Relaxed structures from a DFT study of Ni on La's site in La2O3 (P-3m1)

They can include metastable forms, forms that only their symmetry keeps from distorting, and reference structures, such as a clean host or a free molecule. Many lattices were held, and may come from another functional. Learned potentials proposed many of the starting structures, and made any amorphous part.

A supercell with the defect (47 La, 1 Ni and 72 O atoms, net moment 3 μB), relaxed in HSE06:
120
Lattice="0 13.6321 0 11.8057 -6.816 0 0 -6.816 -12.254" pbc="T T T"
O 4.242 -6.987 -12.168
O 7.856 -6.828 -12.242
O 1.968 -3.028 -12.186
O 11.5 -0.171 -12.167
O 7.885 -0.012 -12.241
La 0 -4.543 -10.78
La 3.935 -4.543 -10.78
La 1.967 5.708 -10.797
La 5.913 -7.954 -10.736
La 9.855 -7.948 -10.749
La 7.86 -4.58 -10.737
La 11.773 -4.514 -10.745
La 1.968 -1.118 -10.744
La 5.886 -1.132 -10.749
La 9.827 -1.138 -10.736
La 7.881 2.236 -10.737
La 3.967 2.302 -10.745
O 1.968 -5.657 -10.156
O 7.931 -9.14 -10.111
O 11.781 -9.093 -10.061
O 9.837 -5.683 -10.097
O 3.96 -2.277 -10.061
O 7.81 -2.324 -10.111
O 5.904 1.134 -10.097
O 1.968 1.232 -10.114
O 0.025 4.536 -10.061
O 3.91 4.536 -10.061
O 5.902 -5.653 -10.044
O 9.839 1.163 -10.044
O 5.927 -7.955 -8.265
O 9.817 -7.952 -8.322
O 0.009 -4.552 -8.305
O 3.926 -4.552 -8.305
O 7.869 -4.556 -8.285
O 11.791 -4.542 -8.292
O 1.967 -1.1 -8.269
O 5.924 -1.136 -8.322
O 9.813 -1.139 -8.265
O 3.95 2.275 -8.292
O 7.872 2.26 -8.285
O 1.967 5.731 -8.343
La 11.79 -9.085 -7.669
La 3.951 -2.268 -7.669
La 7.858 -2.292 -7.656
La 1.968 1.173 -7.695
La 7.883 4.524 -7.656
La 0.023 4.57 -7.671
La 3.911 4.57 -7.671
La 1.968 7.969 -7.666
La 5.89 -5.675 -7.643
La 9.833 -5.699 -7.648
La 5.908 1.118 -7.648
La 9.851 1.141 -7.643
O 11.726 -6.833 -6.156
O 4.015 -0.017 -6.157
O 1.968 3.488 -6.206
O 7.923 -6.81 -6.071
O 1.968 -3.374 -6.12
O 5.88 -3.383 -6.119
O 9.848 -3.443 -6.091
O 7.818 0.006 -6.071
O 5.893 3.374 -6.091
O 9.861 3.433 -6.119
O 0.017 6.797 -6.107
O 3.917 6.797 -6.107
La 11.771 -4.528 -4.715
La 1.967 -1.153 -4.726
La 3.969 2.288 -4.715
La 9.832 -7.948 -4.619
La 7.895 -4.565 -4.579
La 3.938 -4.515 -4.586
La 5.909 -1.132 -4.619
La 9.852 -1.147 -4.586
La 7.846 2.251 -4.579
La 11.803 2.3 -4.586
La 1.968 5.699 -4.626
La 5.889 5.669 -4.586
O 1.967 1.148 -4.248
O 1.968 7.986 -3.958
O 9.894 -5.651 -3.911
O 7.889 -2.289 -3.95
O 3.879 -2.234 -3.933
O 9.842 1.135 -3.945
O 5.846 1.165 -3.911
O 0.004 4.492 -3.937
O 3.931 4.492 -3.937
O 7.851 4.527 -3.95
O 5.899 7.951 -3.945
O 0.056 11.398 -3.932
Ni 1.967 1.144 -2.308
O 5.934 -1.154 -2.219
O 9.867 -1.154 -2.152
O 1.967 -0.711 -2.177
O 0.36 2.072 -2.171
O 3.574 2.072 -2.171
O 11.804 2.313 -2.157
O 1.967 5.725 -2.232
O 5.875 5.662 -2.153
O 9.807 5.662 -2.218
O 3.937 9.129 -2.157
O 7.898 -4.567 -2.144
O 7.842 2.249 -2.144
La 9.927 -5.718 -1.499
La 7.882 -2.283 -1.532
La 3.922 -2.175 -1.509
La 5.814 1.098 -1.499
La 9.844 1.136 -1.518
La 0.081 4.495 -1.51
La 3.855 4.496 -1.509
La 7.859 4.532 -1.532
La 1.968 7.976 -1.533
La 5.896 7.953 -1.518
La 0.012 11.456 -1.508
O 10.006 -3.505 -0.091
O 5.735 3.311 -0.091
O 1.968 10.432 -0.111
O 9.852 3.414 0
O 0.012 6.818 -0.009
O 3.923 6.818 -0.01
O 5.889 10.23 0.001

A supercell with the defect (47 La, 1 Ni and 72 O atoms, net moment 1 μB), relaxed in HSE06:
120
Lattice="0 13.6321 0 11.8057 -6.816 0 0 -6.816 -12.254" pbc="T T T"
O 0.001 -0.001 -12.251
O 7.897 -6.905 -12.181
O 5.902 -3.397 -12.226
O 3.977 0.016 -12.173
O 6.125 3.268 -11.849
La 3.883 2.275 -10.751
La 11.771 -11.321 -10.737
La 9.838 -8.006 -10.745
La 5.866 -7.935 -10.742
La 7.873 -4.562 -10.729
La 3.928 -4.511 -10.733
La 11.771 -4.541 -10.734
La 1.981 -1.129 -10.726
La 5.952 -1.129 -10.745
La 9.803 -1.108 -10.73
La 1.934 5.704 -10.728
Ni 7.05 2.729 -10.26
O 7.796 -9.269 -10.121
O 1.956 -5.652 -10.089
O 5.894 -5.682 -10.097
O 9.833 -5.703 -10.077
O 3.953 -2.258 -10.071
O 11.786 -2.261 -10.071
O 1.942 1.143 -10.081
O 10.004 1.051 -10.1
O 6.01 1.264 -10.139
O 3.908 4.547 -10.097
O 7.874 -2.306 -10.041
O 0.018 -2.24 -10.03
O 7.752 2.319 -8.545
O 11.796 -11.326 -8.261
O 5.9 -7.959 -8.321
O 9.783 -7.976 -8.321
O 7.856 -4.558 -8.29
O 3.944 -4.537 -8.298
O 11.787 -4.533 -8.292
O 1.974 -1.123 -8.275
O 5.91 -1.11 -8.326
O 3.935 2.253 -8.341
O 1.974 5.693 -8.29
O 9.815 -1.129 -8.236
La 9.77 1.195 -7.793
La 3.922 4.521 -7.658
La 11.793 -9.062 -7.641
La 5.893 -5.695 -7.641
La 9.826 -5.693 -7.647
La 3.941 -2.261 -7.641
La 7.863 -2.284 -7.635
La 11.804 -2.26 -7.644
La 5.891 1.124 -7.596
La 1.954 1.157 -7.645
La 7.858 4.523 -7.594
La 1.958 7.978 -7.649
O 7.8 0.103 -6.16
O 5.936 3.321 -6.165
O 2.008 3.391 -6.18
O 9.669 3.367 -6.232
O 7.862 -6.829 -6.119
O 11.768 -6.815 -6.148
O 1.993 -3.396 -6.127
O 5.898 -3.389 -6.088
O 9.825 -3.434 -6.112
O 3.959 0 -6.132
O 0.093 6.831 -6.081
O 3.989 6.829 -6.098
La 9.814 -7.941 -4.595
La 11.791 -4.552 -4.607
La 4.001 -4.543 -4.563
La 7.895 -4.534 -4.571
La 1.955 -1.155 -4.641
La 5.923 -1.172 -4.552
La 9.872 -1.123 -4.626
La 3.939 2.24 -4.595
La 7.872 2.239 -4.593
La 1.999 5.698 -4.617
La 5.901 5.7 -4.582
La 0.042 9.049 -4.632
O 1.963 1.121 -3.98
O 9.869 1.148 -3.975
O 0.027 4.544 -4
O 3.948 4.507 -3.978
O 7.86 4.527 -3.963
O 11.782 4.519 -4.02
O 9.836 -5.687 -3.923
O 3.929 -2.265 -3.925
O 7.904 -2.263 -3.944
O 5.89 1.08 -3.903
O 2.033 7.982 -3.934
O 5.945 7.956 -3.901
O 1.948 -1.148 -2.217
O 9.857 -1.107 -2.228
O 3.943 2.242 -2.158
O 0.006 2.251 -2.191
O 2.03 5.719 -2.187
O 5.873 5.676 -2.185
O 9.859 5.679 -2.193
O 0.042 9.074 -2.195
O 7.914 -4.546 -2.112
O 5.928 -1.227 -2.056
O 7.868 2.194 -2.143
O 4.029 9.112 -2.05
La 9.86 -5.699 -1.457
La 3.859 -2.232 -1.523
La 1.944 1.128 -1.525
La 5.905 1.093 -1.501
La 9.879 1.137 -1.524
La 3.939 4.519 -1.52
La 7.867 4.526 -1.516
La 11.786 4.534 -1.535
La 0.021 4.555 -1.53
La 2.009 7.963 -1.512
La 7.993 -2.298 -1.432
La 6.006 7.895 -1.409
O 10.103 -3.173 -0.124
O 0.038 -0.025 -0.08
O 7.834 6.492 -0.131
O 3.915 -0.048 -0.005
O 2.015 3.442 -0.014
O 9.877 3.351 -0.025
O 1.978 10.242 -0.004
